compound, system, functional, result
(100)-oriented orthorhombic perovskite cadmium metastannate surface, d_slab = 8.4 Å, hybrid DFT (HSE06), ionization energy 7.3 eV
kyanite (Al₂O₅Si), "substitutional indium on the silicon site (In(Si)) (site 1 of 2), 1 of 4 replaced", hybrid DFT (HSE06), lattice constant a 5.669 Å; lattice constant b 7.332 Å; lattice constant c 7.970 Å; mean distance from the doped site to its 4 nearest neighbours 1.992 Å; change in volume per atom 5.536 %